O(2×2)/Ru(0001) (θ = 0.25 ML, hcp hollow), reaction WF6 → WF5* + F* (dissociative adsorption), 1.01 nm² supercell | r2SCAN+rVV10 (remark: the saddle covers only part of the step) | net Bader charge of the reacting Ru atom at the saddle point 0.30 e | net Bader charge of the reacting O atom at the saddle point -0.99 e | net Bader charge of the reacting W atom at the saddle point 3.33 e | net Bader charge of the reacting F atom at the saddle point -0.64 e